First-principles data

half-Heusler MgCuBi(110) slab, MgCuBi-terminated, with MgCuBi beneath | r²SCAN | E_vac − EF: 3.96 eV
SnV₂O₆(10-11) slab (P-31m, no. 162), O-terminated, with O and V beneath | r²SCAN | surface energy per unit area: 0.92 J m⁻²